Simulation summary

Compound, Space group, System, Theory, Remark, Result
w-aluminum nitride, -, "Be-Be pair (Be_Al–Be_Al), charge -1, spin 1/2, about Cs symmetry, nucleus: N with 1 Be at 1.77 Å and 2 Al at 1.88 Å, with the most spin", HSE06, -, isotropic part of the nitrogen-14 hyperfine tensor 21.5 MHz; dipolar hyperfine coupling T of ¹⁴N (A∥ = A_iso + 2T) 35.6 MHz; CQ(¹⁴N) 5.80 MHz; electric field gradient asymmetry parameter 0.02; spin density integrated over the atom's Voronoi cell 0.777 electrons; s-projected spin magnetization within the atom's PAW sphere 0.017 electrons
beta-Si3N4, P63/m, "Ir on Si's site, charge -1, spin 1, about Cs symmetry, nucleus: N with 2 Si at 1.66 to 1.67 Å and 1 Ir at 1.94 Å, 1.94 Å from the atom with the most spin", PBEsol on HSE06 geometries, the ground state is unsure, isotropic part of the nitrogen-14 hyperfine tensor 6.54 MHz; dipolar hyperfine coupling T of ¹⁴N (A∥ = A_iso + 2T) -2.62 MHz; CQ(¹⁴N) -1.36 MHz; spin density integrated over the atom's Voronoi cell 0.230 electrons
boron nitride, No. 216, "O-C pair (O_N–C_B), charge +1, spin 1/2, about C3v symmetry, nucleus: N with 1 C at 1.44 Å and 3 B at 1.58 to 1.60 Å, 1.44 Å from the atom with the most spin, mean of 3 alike", r2SCAN on HSE06 geometries, in a test radical the isotropic part was over 25% off the all-electron value, isotropic part of the nitrogen-14 hyperfine tensor -3.28 MHz; dipolar hyperfine coupling T of ¹⁴N (A∥ = A_iso + 2T) 1.94 MHz
wurtzite GaN, P63mc, "Mn on Ga's site next to Sc on Ga's site, charge +2, spin 1, about Cs symmetry, nucleus: N with 1 Mn at 1.80 Å and 3 Ga at 2.04 Å, 1.8 Å from the atom with the most spin, mean of 2 alike", HSE06, -, isotropic part of the nitrogen-14 hyperfine tensor -3.25 MHz; dipolar hyperfine coupling T of ¹⁴N (A∥ = A_iso + 2T) -2.48 MHz; CQ(¹⁴N) 1.27 MHz; electric field gradient asymmetry parameter 0.16; spin density integrated over the atom's Voronoi cell -0.072 electrons; s-projected spin magnetization within the atom's PAW sphere -0.004 electrons
Si2N2O, Cmc21, "C on N's site next to O on N's site, charge +1, spin 1/2, about C1 symmetry, nucleus: N with 3 Si at 1.69 to 1.74 Å, 2.82 Å from the atom with the most spin", HSE06, -, isotropic part of the nitrogen-14 hyperfine tensor 7.44 MHz; dipolar hyperfine coupling T of ¹⁴N (A∥ = A_iso + 2T) 1.74 MHz; CQ(¹⁴N) -2.16 MHz; electric field gradient asymmetry parameter 0.20; spin density integrated over the atom's Voronoi cell 0.032 electrons; s-projected spin magnetization within the atom's PAW sphere 0.003 electrons